Calculated properties

Q: What does PW91 give for TiSe (titanium(II) selenide) in P-6m2 (lattice parameters set to TiS values)?
A: The density of states N(E) averaged over approximately EF ± 0.2 eV is 0.179 states/eV per atom and the mean Fermi speed is 2.641 10⁵ m/s.

Task: estimate the optB88-vdW result for Cu2AlTi in P4mm (lattice parameters set to TiCoCu2 values).
Answer: density of states N(E) averaged over approximately EF ± 0.2 eV 0.549 states/eV per atom and mean Fermi speed 3.594 10⁵ m/s